Simulation summary

Task: estimate the r²SCAN-D4//ωB97X-D3(BJ) result for ion-pair production in the gas phase (e + CF₃CF₂CH₃ → CH₃CF₂CF₂⁺ + F⁻ + e) (parent molecule: 1,1,1,2,2-pentafluoropropane) (remark: not checked against measurements).
Answer: thermochemical threshold at 0 K 10.55 eV

Q: What does B2GP-PLYP-D3(BJ)//ωB97X-D3(BJ) give for the gas-phase dissociative electron attachment e⁻ + TeMe(CF3) → Te(CF3) + CH3⁻ (remark: not checked against measurements)?
A: The thermochemical threshold at 0 K is 2.33 eV.

Q: What does B2GP-PLYP-D3(BJ)//ωB97X-D3(BJ) give for the gas-phase ion-pair formation e⁻ + GaH3(SMe2) → GaH3⁻ + Me2S⁺ + e⁻ (remark: not checked against measurements)?
A: The thermochemical threshold at 0 K is 9.07 eV.

Task: estimate the CCSD(T)//ωB97X-D3(BJ) result for the gas-phase ion-pair formation e⁻ + SiCpCl2 → SiCl2⁻ + Cp⁺ + e⁻ (remark: not checked against measurements).
Answer: thermochemical threshold at 0 K 8.53 eV

Task: estimate the ωB97M-V//ωB97X-D3(BJ) result for dissociative electron attachment to gas-phase TaClBr₄ yielding TaBr₄⁻ + Cl (remark: not checked against measurements; far from the other functionals).
Answer: thermochemical threshold at 0 K 1.18 eV

Q: What does ωB97M-V//ωB97X-D3(BJ) give for the gas-phase ion-pair formation e⁻ + NEt2 → CH3CHNCH2CH3⁺ + H⁻ + e⁻ (parent molecule: diethylaminyl radical) (remark: not checked against measurements)?
A: The thermochemical threshold at 0 K is 9.05 eV.

Task: estimate the B2GP-PLYP-D3(BJ)//ωB97X-D3(BJ) result for the gas-phase dissociative ionization e⁻ + Mn(O2CH) → Mn + O2CH⁺ (rearranged) + 2 e⁻ (remark: not checked against measurements).
Answer: thermochemical threshold at 0 K 11.22 eV

Q: What does B2GP-PLYP-D3(BJ)//ωB97X-D3(BJ) give for dissociative electron ionisation of an isolated GeF(OH)₃ molecule giving neutral Ge(OH)₃, F⁺ and 2 outgoing electrons (remark: not checked against measurements)?
A: The thermochemical threshold at 0 K is 22.85 eV.

Task: estimate the PBE0-D3(BJ)//ωB97X-D3(BJ) result for dissociative electron ionisation of an isolated GaH₂(OH) molecule giving neutral GaH(OH), H⁺ and 2 outgoing electrons (remark: not checked against measurements).
Answer: thermochemical threshold at 0 K 16.84 eV

Q: What does PBE0-D3(BJ)//ωB97X-D3(BJ) give for the gas-phase dissociative electron attachment e⁻ + c-C2H4O → C2H3O⁻ (SMILES [CH]1CO1) + H (parent molecule: ethylene oxide) (remark: not checked against measurements)?
A: The thermochemical threshold at 0 K is 3.96 eV.

Q: What does ωB97M-V//ωB97X-D3(BJ) give for the gas-phase ion-pair formation e⁻ + MoO2Cl2(SMe2) → MoO2Cl2⁻ + Me2S⁺ + e⁻ (remark: not checked against measurements)?
A: The thermochemical threshold at 0 K is 6.33 eV.

Task: estimate the PBE0-D3(BJ)//ωB97X-D3(BJ) result for the gas-phase ion-pair formation e⁻ + SeMeCl → SeCl⁻ + CH3⁺ + e⁻ (remark: not checked against measurements).
Answer: thermochemical threshold at 0 K 10.23 eV